Crystal	Theory	Shortest bond from adsorbate O to surface Mo [Å]	Shortest bond from adsorbate Si to surface Mo [Å]	Shortest bond from adsorbate H to surface Mo [Å]	O-H bond length within the adsorbate [Å]	O-Si bond length within the adsorbate [Å]	Longest Si-H bond length within the adsorbate [Å]
SiH$_{2}$OH on the (111) surface of molybdenum	rev-vdW-DF2	2.27	2.47	1.93	0.98	1.77	1.65